First-principles data

Task: estimate the GGA-PBEsol result for Pb2CdS3 [P-3m1].
Answer: ΔEf -0.53 eV/atom

Q: What does r2SCAN+D3(BJ)-ATM give for Bi4TeSO12 [C222]?
A: The static dielectric constant ε0 is 49.2.

Q: What does rev-vdW-DF2+U give for VFeF6 [R-3]?
A: The theoretical VBM–CBM gap is 0.00 eV.

Q: What does SCAN give for cubic magnesium metasilicate perovskite?
A: The theoretical VBM–CBM gap is 3.43 eV.
When MgSiO3 (enstatite, Pbca) is measured, the band gap is 8.8 eV (300 K, normal-incidence specular reflectance).

Task: estimate the GGA-PBEsol result for SrZn2O3 [Immm].
Answer: electron effective mass m* 0.26 m₀

Q: What does GGA-PBEsol give for NiCu3 [Pm-3m]?
A: The ΔEf is 0.02 eV/atom.

Q: What does r2SCAN meta-GGA give for Hf3TiO8 [I-42m]?
A: The minimum optical phonon frequency ω_min at the Γ point (imaginary modes negative) is 63.79 1/cm.

Task: estimate the vdW-DF result for rock-salt yttrium(III) nitride (+1.5% biaxial strain in the (001) plane, other dimensions held) (remark: without LO-TO splitting).
Answer: highest-frequency Γ mode without LO–TO splitting 175 1/cm